First-principles data

At the r²SCAN + SOC level, CsBiTeO6 (P312) shows a r2SCAN gap with the coupling of 2.11 eV.

According to r²SCAN + SOC, C10H23NO4 (P-1) has a r2SCAN gap with the coupling of 4.00 eV.